Calculated properties

Task: estimate the r²SCAN result for the barium gold aluminum germanide BaAu4Al8Ge (space group P4mm, No. 99).
Answer: occupation n_5p per Ba atom 5.9, occupied Ba 5p band center relative to the Fermi level -13.55 eV, occupation n_5d per Au atom 9.5, occupied Au 5d band center relative to the Fermi level -6.06 eV, occupation n_3p per Al atom 2.2 and occupied Al 3p band center relative to the Fermi level -3.81 eV

Task: estimate the r²SCAN+rVV10 result for Y4Cu3Bi8 (space group P-4m2).
Answer: occupation n_4d per Y atom 2.1, occupied Y 4d band center relative to the Fermi level -2.46 eV, occupation n_3d per Cu atom 9.8, occupied Cu 3d band center relative to the Fermi level -3.37 eV, occupation n_6s per Bi atom 1.7 and occupied Bi 6s band center relative to the Fermi level -11.15 eV

Task: estimate the r²SCAN result for La2Pt4Zn3Al intermetallic (space group P-4m2, No. 115).
Answer: occupation n_3d per Zn atom 9.9, occupied Zn 3d band center relative to the Fermi level -7.42 eV, occupation n_3p per Al atom 2.3 and occupied Al 3p band center relative to the Fermi level -3.46 eV

Q: What does r²SCAN give for Co3InSn5 intermetallic (space group P6/mmm, No. 191)?
A: The occupation n_5s per Sn atom is 1.5, the occupied Sn 5s band center relative to the Fermi level is -7.48 eV, the occupation n_5p per Sn atom is 2.6 and the occupied Sn 5p band center relative to the Fermi level is -3.60 eV.

Task: estimate the r²SCAN+rVV10 result for the cesium samarium silver sulfide CsSm2AgS4 (space group Cmcm, No. 63).
Answer: occupation n_5p per Cs atom 6.0, occupied Cs 5p band center relative to the valence band maximum -7.66 eV, occupation n_4d per Ag atom 9.7, occupied Ag 4d band center relative to the valence band maximum -3.64 eV, occupation n_5d per Sm atom 1.8 and occupation n_3p per S atom 4.9

Q: What does r²SCAN give for the cobalt rhodium selenide Co3Rh2Se8 (space group C2/m, No. 12)?
A: The occupation n_3d per Co atom is 7.7, the occupied Co 3d band center relative to the Fermi level is -1.94 eV, the occupation n_4d per Rh atom is 8.0, the occupied Rh 4d band center relative to the Fermi level is -2.76 eV, the occupation n_4p per Se atom is 4.3 and the occupied Se 4p band center relative to the Fermi level is -3.58 eV.

Q: What does r²SCAN give for V3C2 (space group Cmcm)?
A: The occupation n_3d per V atom is 3.9, the occupied V 3d band center relative to the Fermi level is -2.80 eV, the occupation n_2p per C atom is 3.4 and the occupied C 2p band center relative to the Fermi level is -4.56 eV.

Task: estimate the r²SCAN result for La3Pd7Ag2 intermetallic (space group R-3m, No. 166).
Answer: occupation n_4d per Ag atom 9.8 and occupied Ag 4d band center relative to the Fermi level -5.20 eV